DyMoO4Cl [C2/m], (110) surface, ending in Cl over O | r²SCAN | shift of the outer Cl atoms toward the vacuum, relative to the slab midplane 0.55 Å
hexagonal LiMg2RuH7 [P63/mmc], native Ru interstitial (Ru(i)) | HSE | (4+/2+) CTL above the VBM 1.86 eV | (4+/2+) CTL below the CBM 2.68 eV | (2+/+) CTL above the VBM 2.72 eV | (2+/+) CTL below the CBM 1.82 eV | (+/0) CTL above the VBM 3.34 eV | (+/0) CTL below the CBM 1.20 eV
hexagonal AcVGe3 [P63/mmc] | r²SCAN | cell volume per atom 20.9 Å³/atom
orthorhombic Sr2MgAs2 [Cmc21], C-for-As substitution (CAs), site 4a at 0 0.17 0.73 | HSE | (0/-) CTL above the VBM 0.74 eV | (0/-) CTL below the CBM 1.11 eV
(10-14)-oriented rhombohedral gallium(III) fluoride surface [R-3c], top layer F, then GaF, from the bulk band edges | r²SCAN | IP 12.48 eV
InSbS3 [Pnma], Mg on In's site, in the growth that favours it most | r2SCAN+rVV10 with HSE06 band edges (remark: further charges may be stable) | formation energy with the Fermi level at midgap 0.40 eV
HfxMo1−xS2 (x = 0.619) [P-3m1], statistically disordered mixed crystal | r2SCAN+rVV10 | formation energy per atom -1.35 eV atom⁻¹
C2H6K3O8P [P-1], (100) surface, ending in H over half a plane of O and K, from the bulk band edges | r2SCAN+rVV10 | electron affinity χ -0.27 eV